revPBE predicts that W3Tc in #223 has a N(E) within ~0.2 eV of EF of 0.935 states/eV per atom.
MACE-MPA-0 (machine-learned potential) gives LaCu3S3 in #148 a lowest ω_opt(Γ) (< 0 if imaginary) of 66.67 cm^-1.
vdW-DF-cx gives cubic perovskite potassium nickel trifluoride in #221 ((001)-plane biaxial strain: -1.5%) a maximum spin magnetic moment on a single atom of 1.533 Bohr magnetons. In experiments on unstrained KNiF3 (perovskite, Pm-3m), the ordered moment is 1.9 μB (for Ni, neutron diffraction).
DFT-LDA gives cinnabar-type mercury selenide in #154 ((0001)-plane biaxial strain: +2.25%) a lowest ω_opt(Γ) (< 0 if imaginary) of 27.25 cm^-1.
DFT (PBE) predicts that an ultrathin sheet of Y2Te2S has an average distance from each atom to its closest neighbor of 2.959 angstrom, a vertical distance between the top and bottom atoms of 6.804 angstrom, an a-axis lattice constant of 4.194 angstrom and a mean distance between the yttrium site and the 6 closest atoms of 2.959 angstrom.
PET-OMat-S (machine-learned potential) gives TiTaGe2Si2 in #22 (uniaxial strain ∥ [100]: -1.5%) a mean atomic volume of 15.3 A^3/atom.
r2SCAN meta-GGA predicts that Ti2Si3C5 in #160 ((0001)-plane biaxial strain: -2.4%) has a computed Eg of 1.03 eV.
rSCAN gives TaPtSe4 in P2/m a N(E) within ~0.2 eV of EF of 0.536 states/eV per atom.